First-principles data

According to r2SCAN+rVV10//rev-vdW-DF2, the Langmuir–Hinshelwood step SiH4* + Cl* → SiH3* + HCl* on the (211) surface of Rh precovered with 5.6 Cl per nm² (slab cell with a surface area of 1.07 nm²) (remark: the same calculation in rev-vdW-DF2 missed its lab check on clean surfaces' barriers; an adsorbed state may be short-lived; only a state on top of the layer, and a chemisorbed one may have been missed; it may split as it lands; only an estimate, as no saddle converged; the slab's lower magnetic state isn't used) has an E_act vs. separately adsorbed reactants of 0.24 eV. At the optB88-vdW//rev-vdW-DF2 level, the reaction CH2C* → CHC* + H* on Mo/Si-terminated tetragonal MoSi2(110) (remark: not checked against measurements) shows a ΔE_r (each adsorbed species calculated separately) of 1.01 eV. According to RPBE//rev-vdW-DF2, TaI5 on Si-terminated TaSi2(10-12) with 3.9 preadsorbed N(CH3)2 per nm² (slab cell with a surface area of 1.53 nm²) (remark: a rough estimate, and no saddle) has a molecular penetration barrier of the covering layer, gas-phase reference of 4.42 eV. According to rev-vdW-DF2//r2SCAN+rVV10, the reaction O(surface) + 2 HBr(g) → 2 Br(surface) + H2O(g) on Br-substituted rutile SnO2(110) (initially bare, 3.1 O/nm² replaced, 2 Br per O) (1.29 nm² slab cell) (remark: not checked against measurements; sensitive to the slab's thickness) has an average ΔE of reaction over the coverage range from zero to the present coverage of -1.92 eV and a mean differential reaction energy over the coverage step from 2.3 per nm² to this coverage of -1.20 eV. According to harmonic transition-state theory on r2SCAN+rVV10//rev-vdW-DF2, the reaction CO* → C* + O* on Ru/Si-terminated CsCl-type RuSi(110) precovered with 14.4 Si per nm² (0.97 nm² cell) (remark: the same calculation in rev-vdW-DF2 missed its lab check on clean surfaces' barriers; an adsorbed state may be short-lived; the surface itself rearranges) has a log10 of the forward rate constant in s⁻¹ at 200 °C of 1.0, a log10 of the forward rate constant in s⁻¹ at 300 °C of 3.0 and a log10 of the forward rate constant in s⁻¹ at 400 °C of 4.4. According to PBE0-D3(BJ) on r2SCAN+rVV10 geometries, the reaction P-O + HCl → P-Cl + H-O of one molecule with one P-O bond in B- and P-doped silica glass with B:P:Si = 3:2:14 (simulated as Si28B6P4O75) (one representative bond, r = 1.56 Å, attacked atom P (neighbors O ×4), leaving atom O (neighbors P ×1, Si ×1, bond angle 138°)) (remark: not checked against measurements; the glass is a bond-switching model) has a pre-reactive complex energy relative to the separated reactants (free molecule and empty glass) of -0.40 eV. According to r²SCAN, Cl on the Ir site at the coincidence interface between IrAl(110) and O-terminated α-quartz SiO2(0001) (interfacial solute density of one atom per 1.27 nm², 10:6 surface cells in coincidence at 0°, SiO2 side strained by 1.4% and -0.6%) (remark: not checked against measurements; an idealized interface, with no sites tried inside the SiO2; the partner has distorted; the host has moments that may be an artifact; the solute relaxes over 1 Å off that site) has a solute binding energy at the most stable site relative to a substitutional site in bulk IrAl, negative if bound of -5.60 eV. According to GGA-PBEsol, the point defect Co_i in rutile germanium dioxide (most stable configuration on the diffusion path) (remark: a rival form or path lies close; not checked against measurements) has a relaxation volume (charge state +3, electron reservoir at the VBM) of 15.4 Å3 and a V_rel (q = +3, E_F = CBM) of 40.1 Å3. At the DD-r2SCAN level, the P_N-Ca_Ga associate in gallium nitride (GaN) (total spin moment of 0 μB in the +1 charge state and 1 μB in the 0 charge state, with a metastable structure in the +1 charge state) (remark: it has rearranged away from the named sites) shows a mass-weighted atomic displacement between the relaxed +1 and 0 charge states of 12.91 amu^½ Å and a largest atomic displacement between the +1 and 0 charge states of 1.02 Å. According to r2SCAN+rVV10, an O atom (bonded to C, and to Hf of the surface) of intact adsorbed CoCp(CO)2 on bare (001) surface of monoclinic HfO2 (adsorption density 0.95 nm⁻²) (remark: the surface is metastable, as it has a lower form; a bond of the surface opens) has an O–C bond length of 1.28 Å, an adsorbate–substrate bond distance d(O–Hf) of 2.06 Å and a height along the surface normal, measured from the adsorbate-free slab's topmost heavy atom of 0.4 Å. According to r²SCAN, an O atom (bonded to 1 Ga and 3 Zn at 1.84 to 2.05 Å) in amorphous ternary oxide containing gallium and zinc in a mole ratio of 1 to 5 (undefected host, quenched structure no. 3) (remark: such values missed their lab check; a learned potential made the glass) has an oxygen-17 quadrupolar coupling C_Q of -3.14 MHz and a quadrupole asymmetry parameter η of 0.17. According to r²SCAN, a Zn atom (bonded to 4 O at 1.94 to 2.09 Å) in amorphous In-Ga-Zn oxide (In:Ga:Zn = 10:1:1) (defect-free, quenched sample 7) (remark: such values missed their lab check; a learned potential made the glass) has a ⁶⁷Zn NQCC (C_Q) of -18.5 MHz and a quadrupole asymmetry parameter η of 0.86. At the r2SCAN+rVV10//rev-vdW-DF2 level, monatomic hydrogen adsorbed on the (111) facet of Al3Sc terminated by both Al and Sc after uptake of 6.0 iodine adatoms per square nanometer (slab cell with a surface area of 1.16 nm²) (remark: the same calculation in rev-vdW-DF2 missed its lab check on clean surfaces) shows an E_form (ref. H2(g)) of -0.38 eV and a ΔE_ads relative to the clean surface (positive = weaker adsorption) of 0.13 eV. At the r2SCAN+rVV10 level, layered hexagonal (held flat) AlN with Mg on 12.5% of the cation sites and Hf on 12.5% of the cation sites, with the dopants filling adjacent basal planes in turn (fully relaxed Al36Mg6Hf6N48 supercell) shows an average effective coordination number of Mg of 4.4, a mean bond length at Mg sites of 2.006 Å, an average effective coordination number of Al of 4.8, a mean bond length at Al sites of 1.988 Å, an average effective coordination number of Hf of 4.6 and a mean bond length at Hf sites of 2.036 Å. According to optB86b-vdW on r2SCAN geometries, K migration by the vacancy mechanism in Ta2C (P-3m1) (on Ta's site, paired with a vacancy of Ta, rich limits set by the pure elements or spontaneous vacancies, ignoring other compounds) (remark: the same calculation in r2SCAN missed its lab check; diffusion in real samples may be far faster) has a diffusion activation energy at the equilibrium vacancy concentration under Ta-rich conditions of 7.44 eV and a diffusion activation energy at the equilibrium vacancy concentration under C-rich conditions of 6.44 eV. At the r2SCAN+rVV10 level, the reaction N-H* + MnCp2 → N-Mn(C5H5)* + CpH (first ligand exchange) on β-Si3N4(0001) with 6.0 NH2 and 6.0 NH per nm² (1.50 nm² cell) (remark: this method missed its lab check on barriers) shows an activation barrier from the adsorbed state of 1.27 eV, a TS energy vs. separated reactants of 0.42 eV, a ΔE‡_rev (adsorbed products) of 0.32 eV and an effective energy barrier including the desorption step (largest climb from any state to any later state) of 1.27 eV.